| Compound | Symmetry | Case | Method | Result |
|---|---|---|---|---|
| SnGeBi4Te8 | - | nanosheet, uniaxial strain of -1% in the sheet plane, transverse to the shortest primitive vector | DFT (PBEsol) | unit cell dimension a 4.312 Å; b-axis length 7.386 Å; nearest-neighbor distance averaged over all atoms 3.000 Å; thickness t measured between outermost atomic centres 11.30 Å; minimum first-shell distance around Te 2.771 Å; maximum first-shell Te–neighbour separation r_max 3.298 Å |
| Pt5S7Se3 | P3m1 | P3m1 order with 30% unlike pairs | DFT (PBE) | N(E) within ~0.4 eV of EF 0.161 states/eV per atom |